First-principles data

| compound | space group | method | remark | formation energy per atom [eV atom⁻¹] |
|---|---|---|---|---|
| orthorhombic CdBa<sub>2</sub>Sb<sub>2</sub> | Ibam, no. 72 | PBEsol | - | -0.9 |
| monoclinic BiAgCsCl<sub>6</sub> | C2, no. 5 | HSE06 | doubtful: it includes the strain energy of another functional's geometry | -1.0 |
| hexagonal Co<sub>3</sub>UScGe | P6<sub>3</sub>mc, no. 186 | HSE06 | - | -0.1 |
| tetragonal Nb<sub>2</sub>ScSi<sub>2</sub> | P4/mbm, no. 127 | LDA | doubtful: it includes the strain energy of another functional's geometry | -0.8 |
| orthorhombic ordered In<sub>0.5</sub>Al<sub>0.5</sub>S | Pnma, no. 62 | HSE06 | doubtful: it includes the strain energy of another functional's geometry | -0.8 |
| orthorhombic CuPd<sub>2</sub>Zr | Pmmn, no. 59 | r²SCAN+rVV10 | - | -0.6 |
| monoclinic Zn<sub>4</sub>Ag | C2/m, no. 12 | PET-MAD-S 1.6 (machine-learned potential) | - | 0.0 |
| orthorhombic BiSrAs | Cmcm, no. 63 | SG4 | doubtful: it includes the strain energy of another functional's geometry | -0.7 |
| monoclinic Ni<sub>2</sub>Pd<sub>2</sub>Ru<sub>4</sub>Si<sub>5</sub>Ge<sub>3</sub> | Cm, no. 8 | r2SCAN | - | -0.5 |
| NaF3 | R-3m | HSE06 | - | -1.3 |
| Ti3NbNi4 | I4mm | r2SCAN | - | -0.3 |
| Ag7Al3 | Pmm2 | PET-MAD-S 1.6 (machine-learned potential) | - | 0.0 |